Al₂Mg₂O₅ (space group C2/m) by DFT-r2SCAN -> theoretical direct gap E_g^dir 5.51 eV
Cs₂Na₂O₁₁P₂Tc₂ (space group P6₃/m) by DFT-HSE06 -> theoretical direct gap E_g^dir 3.57 eV, calculated density 3.98 g/cm3, formation energy with respect to competing phases 66 meV per atom
pyrochlore Y2Ti2O7 (space group Fd-3m) by DFT-HSE06 -> theoretical direct gap E_g^dir 4.52 eV
Lu₂MgNO₅Ta (space group P2₁) by r2SCANh -> theoretical direct gap E_g^dir 3.66 eV, bandgap calculated with spin–orbit coupling (SOC) 3.54 eV, calculated density 9.65 g/cm3, formation energy with respect to competing phases 82 meV per atom
BrSbSe₂Zn₄ (space group I4̄2m) by DFT-r2SCAN -> theoretical direct gap E_g^dir 1.52 eV
trilithium niobate (space group P1̄) by DFT-HSE06 -> theoretical direct gap E_g^dir 5.92 eV
Ge₃N₅Y (space group P2₁2₁2₁) by DFT-r2SCAN -> theoretical direct gap E_g^dir 2.45 eV
BrC₂Li₃ (space group Cm) by DFT-HSE06 -> theoretical direct gap E_g^dir 5.25 eV
Ra3Fe4O9 (space group Im-3) by r2SCAN+U -> theoretical direct gap E_g^dir 2.50 eV
Be₂N₂OSi (space group P6₃mc) by DFT-r2SCAN -> theoretical direct gap E_g^dir 4.26 eV
AlNaTe₂ (space group C2/m) by DFT-HSE06 -> theoretical direct gap E_g^dir 2.93 eV, bandgap calculated with spin–orbit coupling (SOC) 2.74 eV
B₂Be₇C₃ (space group R3m) by DFT-r2SCAN -> theoretical direct gap E_g^dir 0.72 eV
O₄Sr₂ (space group C2/m) by DFT-HSE06 -> theoretical direct gap E_g^dir 0.69 eV, bandgap calculated with spin–orbit coupling (SOC) 0.61 eV
SrRuO(O2)2 (space group P4/mcc) by DFT-r2SCAN -> theoretical direct gap E_g^dir 1.19 eV
Cu₄HfO₄ (space group P1̄) by DFT-r2SCAN -> theoretical direct gap E_g^dir 0.91 eV
Y2MgSiO6 (space group Cmc21) by r2SCAN+U -> theoretical direct gap E_g^dir 4.43 eV
BaFS₂Sb (space group Pnma) by HSE06+D3 -> theoretical direct gap E_g^dir 1.01 eV, calculated density 4.79 g/cm3, formation energy with respect to competing phases 43 meV per atom
B₁₂PSi₈ (space group P1̄), spin-paired calculation by DFT-r2SCAN -> theoretical direct gap E_g^dir 0.37 eV
O₆Ta₂Zr (space group P2₁/c) by DFT-HSE06 -> theoretical direct gap E_g^dir 1.29 eV, calculated density 8.42 g/cm3, formation energy with respect to competing phases 50 meV per atom
ScTeI7 (space group P-1) by r2SCAN+rVV10 -> theoretical direct gap E_g^dir 1.75 eV
CrMg₆O₇ (space group C2/m) by DFT-HSE06 -> theoretical direct gap E_g^dir 4.47 eV
Hg₃IrO₆ (space group C2/c) by DFT-HSE06 -> theoretical direct gap E_g^dir 0.36 eV
B₂C₅LiN (space group Pnma) by DFT-HSE06 -> theoretical direct gap E_g^dir 1.03 eV
F₁₀HN₃O₁₆P₂Zr₄ (space group P1) by DFT-HSE06 -> theoretical direct gap E_g^dir 4.19 eV, bandgap calculated with spin–orbit coupling (SOC) 4.18 eV